Computed values

DFT (r2SCAN) run on Y3ReC3 (Cmcm), (010) surface finished: surface formation energy = 1.3 J m-2
rev-vdW-DF2 run on (001)-oriented BiTiH surface (P4/nmm, no. 129) finished: surface formation energy = 0.2 J m-2